First-principles data

Compound & Case & Method & Remark & Vertical emission energy if radiative (hole capture at charge +1) [eV] & Vertical photoionization energy (hole release from charge +2) [eV] \\
\hline
monoclinic HfO$_2$ & N replacing O (NO), on the O site with 3 Hf neighbours at a mean 2.08 Å, net spin 1 μB at charge +2 and 0 μB at charge +1, in a metastable form at charge +2 & DD-r²SCAN & one charge is never the lowest (negative U); the host also self-traps holes; such values missed their lab check & 0.67 & 3.48 \\